Relaxed structures from a DFT study of the aqueous cleavage of the Si-N bond of SiF3-NHSi(CH3)3 (a cluster model of SiCN) by HF with H3O⁺; 3 further explicit waters, its parts already together

They can include metastable forms and fragments. Learned potentials proposed many of the starting structures.

The reactants' complex (3 C, 4 F, 20 H, 1 N, 4 O and 2 Si atoms, charge +1, singlet), relaxed in B3LYP-D4 in a continuum of water:
34
pbc="F F F"
C -3.443 -0.637 -0.582
Si -1.988 -0.357 0.547
C -2.367 0.887 1.879
C -1.351 -1.961 1.244
N -0.621 0.319 -0.411
Si -0.582 1.783 -1.228
F -1.924 2.614 -1.035
F 0.581 2.759 -0.744
F -0.347 1.617 -2.793
F 1.33 -1.513 -1.813
O 3.323 1.632 0.07
O 2.193 -2.164 0.704
O 2.83 0.296 -2.279
O 1.574 0.189 1.345
H -4.287 -1.074 -0.021
H -3.177 -1.332 -1.395
H -3.787 0.307 -1.034
H -2.698 1.849 1.457
H -1.482 1.071 2.509
H -3.175 0.509 2.527
H -0.508 -1.793 1.932
H -2.152 -2.473 1.802
H -1.013 -2.635 0.44
H -0.118 -0.419 -0.926
H 1.631 -2.818 1.151
H 3.012 0.832 -1.467
H 4.244 1.576 0.377
H 3.109 2.58 0.057
H 1.851 -0.804 1.15
H 1.878 -2.139 -0.226
H 1.969 -0.723 -2.025
H 2.47 0.912 -2.938
H 0.742 0.331 0.802
H 2.283 0.781 0.922

The products' complex (3 C, 4 F, 20 H, 1 N, 4 O and 2 Si atoms, charge +1, singlet), relaxed in B3LYP-D4 in a continuum of water:
34
pbc="F F F"
C 1.991 -0.664 2.307
Si 2.054 0.026 0.588
C 3.748 0.554 0.052
C 1.15 -0.99 -0.669
N 1.082 1.609 0.697
Si -1.816 1.121 -2.418
F -0.621 1.964 -1.684
F -0.903 1.047 -3.829
F -2.962 1.998 -3.174
F -2.718 1.194 -0.979
O -1.592 1.043 1.488
O -1.921 -0.546 -2.347
O -1.775 -1.625 1.625
O -2.794 -2.141 -0.561
H 2.44 0.034 3.032
H 0.954 -0.871 2.616
H 2.555 -1.61 2.349
H 4.401 -0.328 -0.049
H 4.204 1.234 0.789
H 3.714 1.066 -0.924
H 0.103 -1.15 -0.37
H 1.163 -0.506 -1.657
H 1.634 -1.976 -0.764
H 0.953 2.054 -0.221
H -3.76 -2.042 -0.483
H -1.671 -0.634 1.664
H -1.465 -1.026 -3.056
H 1.533 2.305 1.304
H -2.04 1.579 2.162
H 0.118 1.453 1.071
H -2.075 1.202 0.649
H -0.876 -1.988 1.666
H -2.343 -1.915 0.398
H -2.465 -1.472 -1.269

An intermediate (3 C, 4 F, 20 H, 1 N, 4 O and 2 Si atoms, charge +1, singlet), relaxed in B3LYP-D4 in a continuum of water:
34
pbc="F F F"
C -0.438 -1.973 -0.95
Si 0.695 -2.069 0.52
C 1.863 -3.514 0.363
C -0.162 -2.08 2.167
N 1.797 -0.598 0.476
Si 1.187 1.214 0.689
F 1.304 1.074 2.346
F -0.407 0.718 0.641
F 2.776 1.713 0.494
F 0.687 2.842 0.771
O -3.072 2.279 -0.827
O 1.076 1.293 -1.205
O -1.284 1.242 -2.419
O -1.874 3.554 0.901
H 0.134 -1.788 -1.874
H -1.186 -1.176 -0.834
H -0.965 -2.934 -1.068
H 1.297 -4.46 0.38
H 2.425 -3.473 -0.585
H 2.587 -3.536 1.193
H 0.571 -2.021 2.987
H -0.722 -3.023 2.282
H -0.867 -1.242 2.267
H 2.327 -0.638 -0.403
H -1.921 4.509 0.73
H -2.396 1.852 -1.453
H 1.653 1.937 -1.649
H 2.516 -0.732 1.197
H -1.481 0.31 -2.621
H -3.569 1.561 -0.395
H -0.916 3.314 0.871
H -1.273 1.696 -3.279
H -2.541 2.847 -0.061
H 0.18 1.302 -1.654

An intermediate (3 C, 4 F, 20 H, 1 N, 4 O and 2 Si atoms, charge +1, singlet), relaxed in B3LYP-D4 in a continuum of water:
34
pbc="F F F"
C 0.416 -1.103 1.966
Si -0.107 0.68 2.004
C 1.238 1.832 2.564
C -1.681 0.919 2.964
N -0.565 1.13 0.27
Si 0.715 1.646 -1.032
F 1.837 2.06 -2.183
F -0.418 1.403 -2.184
F 0.803 3.11 -0.34
F 1.667 0.418 -0.527
O -0.115 -0.435 -4.342
O -2.01 -1.215 -0.777
O -0.311 -2.203 -2.487
O 1.942 -2.299 -1.274
H -0.343 -1.727 1.467
H 0.528 -1.468 3
H 1.375 -1.239 1.447
H 1.494 1.595 3.61
H 2.153 1.727 1.961
H 0.908 2.881 2.525
H -1.518 0.671 4.026
H -2.027 1.964 2.907
H -2.482 0.267 2.58
H -1.096 0.322 -0.109
H -0.993 -1.838 -1.829
H -1.265 1.882 0.315
H 0.744 -0.443 -4.795
H -0.143 0.41 -3.858
H -2.212 -1.833 -0.055
H -2.869 -0.999 -1.177
H 0.59 -2.269 -1.995
H -0.209 -1.515 -3.243
H 1.937 -2.917 -0.525
H 2.018 -1.413 -0.874
